Relaxed structures from a DFT study of Cd on Al's site at the Al core of the 30° Shockley partial in AlSb (F-43m)

They can include metastable forms and reference structures, such as a clean host or a free molecule. Learned potentials proposed many of the starting structures, and made any amorphous part.

The defect in the dipole's cell (Al287CdSb288, net moment 1 μB), relaxed in r2SCAN:
576
Lattice="23.3494 -21.4254 1.0394 22.1577 21.4254 -0.9375 0 0 17.4789" pbc="T T T"
Sb 13.611 10.26 -0.41
Al 16.152 11.147 -0.272
Al 31.293 11.135 -0.325
Sb 16.178 13.831 -0.253
Sb 18.73 6.687 -0.217
Sb 26.309 6.666 -0.18
Al 21.26 7.566 -0.18
Al 28.824 7.551 -0.235
Sb 21.23 10.24 -0.196
Sb 28.79 10.223 -0.241
Al 23.755 11.123 -0.188
Al 18.72 14.707 -0.164
Al 26.274 14.688 -0.18
Al 18.801 4.014 -0.143
Al 26.385 3.994 -0.119
Sb 23.756 13.799 -0.15
Sb 18.792 17.385 -0.067
Sb 26.305 17.363 -0.096
Al 23.998 0.432 0.037
Al 16.573 0.459 0.045
Al 21.33 18.282 -0.04
Sb 14.118 -0.487 0.136
Al 29.256 -3.124 0.244
Al 14.142 -3.17 0.3
Sb 34.321 -3.944 0.356
Al 11.685 -6.87 0.503
Al 34.399 -6.615 0.492
Sb 11.713 -4.24 0.509
Sb 9.136 -7.635 0.644
Al 6.648 -3.151 0.773
Cd 36.95 -3.082 0.859
Sb 6.702 -0.457 0.934
Al 4.253 0.487 1.047
Sb 44.906 -0.462 1.171
Al 42.406 0.448 1.243
Sb 4.613 3.144 1.322
Al 7.181 4.015 1.395
Sb 37.233 -0.325 1.472
Sb 7.241 6.694 1.493
Al 37.583 4.072 1.633
Sb 37.623 6.738 1.669
Al 9.792 7.556 1.697
Al 12.344 11.197 1.746
Sb 12.441 3.076 1.823
Sb 35.073 3.261 1.818
Al 32.586 7.613 1.812
Sb 32.568 10.274 1.836
Al 14.969 4.01 1.948
Sb 14.911 6.689 1.861
Sb 30.093 6.674 1.941
Sb 17.429 10.254 1.924
Sb 10.439 -0.67 1.998
Al 30.159 3.997 2.007
Sb 22.526 6.672 2.012
Al 17.448 7.575 1.952
Al 25.048 7.555 2.005
Sb 25.013 10.229 1.993
Al 19.964 11.135 1.985
Al 27.532 11.112 1.952
Sb 19.98 13.812 2.022
Sb 27.523 13.784 1.987
Al 22.508 14.7 2.046
Sb 32.752 -0.454 2.123
Sb 20.076 3.115 2.064
Sb 27.653 3.103 2.069
Al 22.599 3.999 2.078
Sb 22.567 17.377 2.139
Al 25.089 18.282 2.116
Sb 25.298 -0.46 2.216
Al 20.236 0.447 2.241
Al 27.811 0.43 2.178
Sb 17.729 -0.449 2.29
Al 12.822 0.45 2.252
Sb 20.405 -18.295 2.406
Al 22.924 -17.39 2.364
Sb 22.994 -14.714 2.446
Al 22.987 -6.689 2.447
Sb 22.921 -4.016 2.373
Al 17.875 -3.123 2.403
Al 25.442 -3.131 2.376
Al 17.974 -13.806 2.514
Al 25.521 -13.824 2.453
Sb 17.976 -11.135 2.539
Sb 25.543 -11.147 2.483
Al 28.075 -10.261 2.527
Al 20.493 -10.249 2.487
Sb 20.467 -7.576 2.466
Sb 28.064 -7.584 2.496
Sb 15.376 -4.033 2.5
Sb 30.531 -4.011 2.482
Al 33.06 -3.093 2.504
Al 15.419 -6.708 2.552
Al 30.597 -6.688 2.569
Al 10.402 -3.284 2.621
Sb 33.168 -11.172 2.681
Al 12.935 -10.293 2.681
Sb 12.921 -7.629 2.713
Sb 35.71 -7.528 2.712
Al 35.052 0.727 2.671
Al 7.875 -6.758 2.843
Sb 7.889 -4.094 2.906
Al 38.261 -6.66 2.954
Al 8.166 0.459 3.003
Sb 38.389 -3.984 3.141
Al 40.92 -3.135 3.192
Sb 3.086 -0.461 3.24
Al 0.595 0.461 3.305
Sb 41.167 -0.461 3.42
Al 38.686 0.464 3.564
Sb 8.504 3.085 3.563
Sb 38.82 3.151 3.79
Al 11.081 3.916 3.941
Sb 11.077 6.62 3.912
Al 36.367 7.607 3.873
Al 33.868 4.172 4.02
Sb 33.83 6.814 4.004
Al 13.61 7.564 4.021
Sb 13.61 10.261 3.957
Al 31.309 11.135 4.04
Al 28.833 7.563 4.13
Sb 28.798 10.236 4.127
Al 16.15 11.147 4.095
Sb 16.171 13.835 4.118
Sb 16.255 3.116 4.174
Sb 31.425 3.101 4.18
Al 18.791 4.004 4.229
Al 26.387 3.995 4.247
Sb 18.724 6.679 4.151
Sb 26.319 6.669 4.187
Al 21.255 7.562 4.189
Sb 21.232 10.238 4.171
Al 23.758 11.126 4.181
Sb 23.769 13.803 4.217
Al 18.715 14.706 4.209
Al 26.291 14.696 4.188
Al 31.519 0.403 4.328
Sb 23.874 3.107 4.271
Sb 18.807 17.382 4.336
Sb 26.347 17.376 4.269
Al 21.335 18.284 4.347
Sb 21.534 -0.455 4.413
Sb 29.015 -0.463 4.41
Al 24.039 0.437 4.393
Al 16.407 0.451 4.442
Sb 24.17 -18.287 4.543
Al 21.656 -3.126 4.549
Al 19.166 -17.38 4.612
Al 26.706 -17.383 4.555
Sb 26.784 -14.707 4.642
Al 21.739 -13.815 4.64
Sb 24.254 -7.579 4.642
Sb 19.146 -4.019 4.584
Sb 26.712 -4.024 4.588
Al 29.235 -3.126 4.63
Sb 13.878 -0.469 4.562
Sb 19.223 -14.705 4.684
Al 29.323 -13.82 4.707
Sb 21.751 -11.14 4.67
Sb 29.36 -11.138 4.725
Al 16.719 -10.257 4.735
Al 24.275 -10.253 4.664
Sb 16.695 -7.587 4.722
Al 19.206 -6.692 4.654
Al 26.782 -6.697 4.667
Al 14.098 -3.139 4.673
Sb 14.213 -11.162 4.834
Al 31.901 -10.244 4.84
Sb 31.916 -7.55 4.778
Sb 34.489 -3.895 4.754
Al 11.626 -6.699 4.88
Al 34.453 -6.599 4.872
Sb 11.592 -4.001 4.893
Sb 9.131 -7.621 5.013
Al 6.714 -3.156 5.137
Sb 6.98 -0.473 5.243
Al 37.075 -3.088 5.268
Al 35.104 0.724 5.282
Al 4.451 0.457 5.378
Sb 44.836 -0.459 5.57
Sb 37.431 -0.459 5.744
Al 42.34 0.459 5.655
Sb 4.643 3.129 5.681
Al 7.199 4.007 5.744
Sb 7.251 6.689 5.85
Al 37.605 4.1 5.989
Sb 37.629 6.758 6.044
Al 9.798 7.555 6.059
Al 12.345 11.183 6.119
Sb 12.401 3.05 6.216
Sb 35.117 3.245 6.157
Sb 14.898 6.669 6.234
Al 32.579 7.624 6.216
Sb 32.565 10.283 6.219
Al 14.946 3.985 6.326
Al 30.148 4.004 6.346
Sb 30.088 6.68 6.311
Al 17.438 7.562 6.319
Sb 17.427 10.243 6.288
Al 27.532 11.107 6.322
Sb 20.082 3.114 6.429
Sb 27.643 3.107 6.44
Al 22.603 3.999 6.445
Sb 22.529 6.671 6.379
Al 25.051 7.553 6.37
Sb 25.014 10.226 6.36
Al 19.963 11.125 6.352
Sb 19.984 13.803 6.387
Sb 27.519 13.777 6.361
Al 22.513 14.696 6.41
Sb 32.945 -0.397 6.481
Sb 22.587 17.373 6.507
Al 25.106 18.287 6.474
Sb 17.759 -0.455 6.59
Sb 25.267 -0.462 6.609
Al 20.258 0.446 6.572
Al 27.768 0.434 6.581
Al 22.919 -17.384 6.74
Sb 20.397 -18.288 6.786
Sb 22.992 -14.708 6.819
Al 25.518 -13.812 6.826
Sb 20.465 -7.573 6.844
Al 22.985 -6.689 6.822
Sb 15.377 -4.039 6.84
Sb 22.915 -4.016 6.751
Sb 30.586 -3.988 6.834
Al 17.875 -3.127 6.756
Al 25.434 -3.131 6.754
Al 12.666 0.431 6.805
Al 17.982 -13.797 6.885
Sb 17.978 -11.128 6.915
Sb 25.548 -11.136 6.852
Al 20.495 -10.245 6.861
Al 28.083 -10.249 6.899
Sb 28.08 -7.57 6.864
Al 15.424 -6.713 6.907
Al 30.617 -6.67 6.938
Al 33.124 -3.049 6.869
Sb 33.169 -11.174 7.049
Al 12.934 -10.295 7.018
Sb 12.923 -7.634 7.008
Sb 35.711 -7.545 7.097
Al 7.87 -6.77 7.222
Al 10.377 -3.28 7.195
Al 38.259 -6.687 7.343
Sb 7.869 -4.109 7.312
Sb 38.313 -4.004 7.478
Sb 3.134 -0.453 7.534
Al 40.874 -3.127 7.554
Al 0.637 0.462 7.625
Al 8.005 0.487 7.559
Sb 10.372 -0.663 7.811
Sb 41.062 -0.45 7.83
Al 38.553 0.479 7.992
Sb 8.465 3.115 7.953
Sb 38.79 3.153 8.16
Al 36.36 7.621 8.246
Al 11.057 3.93 8.323
Sb 11.067 6.629 8.285
Sb 13.612 10.254 8.329
Al 33.864 4.06 8.368
Sb 33.851 6.73 8.367
Al 13.606 7.56 8.392
Al 31.294 11.135 8.414
Sb 16.276 3.115 8.54
Sb 31.389 3.132 8.54
Sb 18.732 6.682 8.516
Al 28.825 7.552 8.504
Sb 21.233 10.237 8.54
Sb 28.79 10.224 8.499
Al 16.155 11.133 8.463
Al 23.758 11.121 8.55
Sb 16.185 13.815 8.485
Al 31.6 0.468 8.625
Sb 23.868 3.106 8.645
Al 18.801 4.01 8.593
Al 26.383 3.996 8.62
Sb 26.309 6.668 8.56
Al 21.261 7.563 8.557
Sb 23.76 13.796 8.588
Al 18.724 14.7 8.574
Al 26.278 14.686 8.558
Sb 26.313 17.362 8.644
Sb 29.092 -0.452 8.745
Sb 18.8 17.377 8.675
Al 21.338 18.283 8.703
Sb 21.484 -0.451 8.795
Al 23.996 0.435 8.775
Al 16.573 0.459 8.784
Sb 24.183 -18.287 8.906
Al 26.718 -17.385 8.912
Sb 26.737 -4.015 8.95
Al 21.636 -3.123 8.919
Sb 14.119 -0.488 8.874
Al 19.15 -17.389 8.989
Sb 26.788 -14.71 9.003
Al 21.734 -13.819 9.012
Sb 21.754 -11.142 9.04
Al 24.278 -10.252 9.035
Sb 24.262 -7.577 9.01
Al 19.191 -6.688 9.025
Al 26.791 -6.69 9.034
Sb 19.124 -4.014 8.956
Al 14.141 -3.17 9.039
Al 29.268 -3.12 8.984
Sb 19.215 -14.712 9.057
Al 29.33 -13.832 9.071
Sb 29.361 -11.147 9.092
Al 16.706 -10.254 9.107
Sb 16.677 -7.581 9.096
Sb 34.46 -3.907 9.143
Sb 14.189 -11.136 9.207
Al 31.9 -10.252 9.21
Sb 31.911 -7.557 9.151
Al 11.685 -6.871 9.243
Sb 11.713 -4.24 9.249
Al 34.445 -6.611 9.251
Sb 9.136 -7.635 9.384
Al 6.654 -3.151 9.512
Al 37.022 -3.066 9.645
Sb 6.703 -0.458 9.674
Al 4.255 0.487 9.788
Sb 44.903 -0.461 9.911
Al 42.402 0.448 9.985
Sb 37.2 -0.411 10.133
Sb 4.614 3.143 10.063
Al 7.181 4.014 10.134
Sb 7.24 6.693 10.233
Al 37.578 4.076 10.376
Sb 37.62 6.738 10.41
Al 9.791 7.552 10.437
Al 12.344 11.175 10.49
Sb 12.441 3.074 10.562
Sb 35.073 3.25 10.563
Sb 14.911 6.684 10.6
Al 32.584 7.617 10.556
Sb 32.567 10.277 10.578
Sb 10.44 -0.671 10.737
Al 14.968 4.007 10.688
Al 30.155 4.001 10.747
Sb 30.092 6.677 10.682
Al 17.451 7.562 10.687
Al 25.047 7.555 10.745
Sb 17.437 10.235 10.654
Sb 25.013 10.228 10.733
Al 19.967 11.128 10.722
Al 27.531 11.111 10.692
Sb 27.523 13.783 10.727
Sb 20.074 3.116 10.804
Sb 27.649 3.106 10.808
Al 22.598 3.999 10.818
Sb 22.525 6.672 10.752
Sb 19.985 13.805 10.759
Al 22.512 14.696 10.782
Sb 32.739 -0.455 10.864
Al 27.805 0.434 10.918
Sb 22.578 17.372 10.874
Al 25.097 18.281 10.853
Sb 25.294 -0.459 10.954
Sb 17.729 -0.448 11.03
Al 12.823 0.449 10.992
Al 20.236 0.448 10.981
Sb 20.405 -18.298 11.147
Al 22.924 -17.389 11.105
Sb 22.916 -4.016 11.108
Al 17.873 -3.121 11.143
Al 25.435 -3.13 11.108
Sb 22.993 -14.714 11.186
Al 25.521 -13.823 11.193
Sb 25.545 -11.146 11.221
Al 20.491 -10.249 11.226
Sb 20.465 -7.576 11.205
Sb 28.068 -7.583 11.234
Al 22.985 -6.689 11.185
Sb 15.374 -4.032 11.24
Sb 30.558 -4.011 11.21
Al 17.972 -13.806 11.255
Sb 17.975 -11.136 11.278
Al 28.078 -10.26 11.266
Al 15.418 -6.707 11.293
Al 30.602 -6.688 11.312
Al 33.09 -3.082 11.266
Sb 33.166 -11.178 11.423
Al 12.933 -10.29 11.424
Al 10.403 -3.285 11.361
Al 35.055 0.709 11.374
Sb 12.92 -7.627 11.455
Sb 35.715 -7.554 11.467
Al 7.875 -6.759 11.582
Sb 7.891 -4.095 11.647
Al 38.267 -6.704 11.701
Al 8.167 0.457 11.742
Sb 38.328 -4.024 11.789
Al 40.891 -3.149 11.908
Sb 3.085 -0.462 11.979
Al 0.592 0.457 12.046
Sb 41.153 -0.478 12.15
Al 38.653 0.387 12.279
Sb 8.504 3.083 12.302
Sb 38.804 3.092 12.508
Al 36.365 7.603 12.614
Al 11.08 3.913 12.681
Sb 11.075 6.616 12.651
Sb 33.828 6.809 12.746
Sb 13.611 10.248 12.701
Al 33.866 4.168 12.757
Al 13.609 7.555 12.762
Al 16.158 11.118 12.825
Al 31.307 11.137 12.782
Sb 16.187 13.79 12.842
Sb 16.255 3.116 12.915
Sb 31.42 3.102 12.919
Sb 18.723 6.678 12.893
Sb 26.317 6.67 12.927
Al 21.254 7.562 12.93
Al 28.831 7.565 12.871
Sb 21.231 10.238 12.912
Sb 28.796 10.237 12.868
Al 23.757 11.125 12.921
Al 18.718 14.695 12.945
Al 26.29 14.695 12.928
Sb 23.873 3.108 13.012
Al 18.791 4.004 12.971
Al 26.385 3.996 12.988
Sb 23.768 13.803 12.958
Sb 18.801 17.371 13.044
Sb 26.347 17.375 13.01
Sb 29.008 -0.464 13.145
Al 24.037 0.437 13.133
Al 31.51 0.406 13.071
Al 21.327 18.277 13.069
Sb 21.533 -0.454 13.153
Al 16.407 0.452 13.183
Sb 24.169 -18.29 13.283
Al 19.146 -17.404 13.349
Al 26.704 -17.385 13.295
Sb 19.145 -4.019 13.323
Sb 26.703 -4.028 13.314
Al 21.655 -3.125 13.288
Al 29.222 -3.129 13.346
Sb 13.878 -0.469 13.302
Sb 19.213 -14.724 13.422
Sb 26.781 -14.71 13.381
Al 21.73 -13.825 13.379
Al 29.321 -13.823 13.447
Sb 21.746 -11.148 13.408
Al 24.27 -10.259 13.402
Sb 24.249 -7.584 13.379
Al 19.206 -6.692 13.393
Al 26.777 -6.701 13.402
Al 14.098 -3.139 13.415
Sb 29.357 -11.142 13.464
Al 16.718 -10.258 13.475
Sb 16.695 -7.588 13.462
Sb 31.912 -7.558 13.52
Sb 34.476 -3.908 13.511
Sb 14.213 -11.165 13.576
Al 31.898 -10.251 13.582
Al 11.625 -6.697 13.621
Al 34.449 -6.612 13.618
Sb 11.592 -4 13.634
Sb 9.13 -7.62 13.754
Al 6.714 -3.157 13.878
Al 37.076 -3.123 13.983
Sb 6.98 -0.474 13.983
Al 35.108 0.693 13.994
Al 4.45 0.454 14.117
Sb 44.825 -0.465 14.305
Al 42.325 0.443 14.391
Sb 4.642 3.127 14.421
Sb 37.425 -0.494 14.491
Al 7.198 4.004 14.483
Sb 7.249 6.685 14.59
Al 37.601 4.067 14.708
Sb 37.629 6.732 14.779
Al 9.796 7.551 14.798
Sb 35.113 3.217 14.886
Al 12.342 11.182 14.857
Sb 12.4 3.05 14.956
Sb 14.898 6.669 14.976
Al 32.578 7.624 14.954
Sb 17.426 10.242 15.033
Sb 32.565 10.283 14.959
Al 14.946 3.985 15.068
Al 30.146 4.004 15.085
Sb 22.528 6.672 15.12
Sb 30.087 6.68 15.05
Al 17.438 7.563 15.064
Al 25.049 7.554 15.111
Sb 25.012 10.227 15.102
Al 19.961 11.127 15.094
Al 27.53 11.108 15.063
Sb 19.981 13.804 15.13
Sb 27.516 13.778 15.102
Al 22.51 14.697 15.15
Sb 32.94 -0.411 15.208
Sb 20.081 3.116 15.171
Sb 27.642 3.104 15.179
Al 22.603 3.999 15.187
Sb 22.576 17.374 15.238
Al 25.097 18.285 15.211
Sb 17.759 -0.455 15.331
Sb 25.267 -0.464 15.348
Al 20.258 0.447 15.313
Al 27.769 0.431 15.321
Sb 20.388 -18.301 15.52
Al 22.91 -17.392 15.478
Sb 22.915 -4.019 15.488
Al 17.877 -3.127 15.497
Al 25.435 -3.134 15.488
Al 12.666 0.431 15.545
Sb 22.985 -14.716 15.556
Al 17.977 -13.808 15.621
Al 25.512 -13.818 15.564
Sb 25.54 -11.143 15.59
Al 20.492 -10.25 15.599
Al 28.074 -10.258 15.637
Sb 20.463 -7.577 15.582
Sb 28.066 -7.58 15.601
Al 15.424 -6.713 15.647
Al 22.983 -6.692 15.56
Sb 15.378 -4.039 15.58
Sb 30.532 -4.001 15.551
Al 33.055 -3.073 15.599
Sb 17.976 -11.137 15.653
Sb 12.924 -7.634 15.748
Al 30.599 -6.682 15.675
Sb 33.166 -11.18 15.789
Al 12.934 -10.296 15.757
Sb 35.712 -7.55 15.839
Al 10.375 -3.28 15.936
Al 7.868 -6.769 15.962
Al 38.275 -6.711 16.047
Sb 7.867 -4.108 16.054
Sb 38.351 -4.064 16.128
Al 40.867 -3.156 16.265
Sb 3.13 -0.454 16.271
Al 8.005 0.487 16.298
Al 0.631 0.457 16.359
Sb 10.372 -0.662 16.551
Sb 41.063 -0.471 16.572
Al 38.559 0.454 16.745
Sb 8.465 3.116 16.693
Sb 38.79 3.143 16.893
Sb 11.067 6.631 17.025
Al 36.362 7.609 16.978
Al 11.057 3.932 17.063
Al 33.864 4.051 17.094
Sb 33.853 6.724 17.101
Al 13.605 7.566 17.132
Sb 16.276 3.116 17.281
Sb 31.389 3.128 17.277
Al 31.609 0.464 17.361
Sb 23.87 3.104 17.385
Sb 21.485 -0.453 17.535
Sb 29.097 -0.455 17.484
Sb 24.177 -18.292 17.642
Al 26.713 -17.391 17.65
Al 19.147 -17.395 17.724
Sb 26.782 -14.716 17.741
Sb 24.259 -7.579 17.749
Sb 19.128 -4.015 17.696
Sb 26.727 -4.018 17.689
Al 21.641 -3.125 17.659
Sb 19.214 -14.716 17.795
Al 21.732 -13.822 17.751
Al 29.323 -13.842 17.809
Sb 29.348 -11.161 17.831
Sb 21.751 -11.145 17.779
Al 16.706 -10.257 17.845
Al 24.275 -10.255 17.774
Sb 16.678 -7.584 17.834
Al 19.192 -6.69 17.764
Al 26.787 -6.693 17.773
Sb 14.191 -11.144 17.943
Al 31.884 -10.27 17.948
Sb 31.883 -7.585 17.886
